DFT results

When the Al2Ru3B2 (100) surface (Cmmm, #65) (4.5 Å film) is calculated with r²SCAN, the work function is 4.5 eV.

We ran LDA on the (100) surface of Ni3Sb (I4/mmm) (5.5 Å film) and found that its work function is 4.7 eV.

When a (110)-oriented film of Ir2WTi3 (about 9 Å thick ({110} on the underlying cubic axes)) is calculated with HSE03, the work function is 4.5 eV.

When a (110)-oriented film of Zn3YCa2 (about 8 Å thick, with Sr for the outermost Ca) is calculated with GGA-PBEsol, the work function is 3.1 eV.

We ran HSEsol on the IrRu2Si3 (110) surface (P4/mmm, #123) (8.3 Å film) and found that its work function is 5.1 eV.

When the AuZr8 (100) surface (I4/mmm, #139) (9.5 Å film) is calculated with r2SCAN+SOC, the work function is 3.4 eV.

We ran r²SCAN on the (100) surface of Zr2Sn (Pnma) (8.9 Å film) and found that its work function is 3.6 eV.

When the Hf4C2AsTe (11-20) surface (P-6m2, #187) (6.9 Å film) is calculated with rev-vdW-DF2, the work function is 4.2 eV.

We ran LDA on the CuCo2Ti2 (100) surface (P4/mbm, #127) (6.7 Å film) and found that its work function is 3.5 eV.

When the AlIn2PAs2 (10-10) surface (P-3m1, #164) (13.4 Å film) is calculated with rev-vdW-DF2, the work function is 4.6 eV.

When the IrNb2Si2 (100) surface (P4/mbm, #127) (6.1 Å film) is calculated with r2SCAN+SOC, the work function is 4.5 eV.

When the Rh6Mn2B (111) surface (Fm-3m, #225) (13.4 Å film) is calculated with HSE, the work function is 4.6 eV.